First-principles data

We ran r2SCAN shifted to the HSE06 gap on La4Si2O7S3 (space group I41/amd) and found that its refractive index at 589 nm (across c) is 2.21 and its refractive index at 589 nm (along c) is 2.20.